Calculated properties

Within r2SCAN, a Hg_{Al} center (site 3 of 3) in orthorhombic Al6Ru in Cmcm (site fraction 1/24) is found to have a density of electronic states g(E) within roughly 0.4 eV on either side of the Fermi level of 0.255 states/eV per atom.

Within DD-r²SCANH, a Cr_{Pt} center in monoclinic PtZrHfSe6 in Cm (doped with 16.7% chromium) (remark: doubtful: the cells may differ in a second way, such as a distortion that only some of them made, so their differences needn't come from the stated change) is found to have a theoretical widest band gap in the vicinity of the Fermi level of 0.832 eV.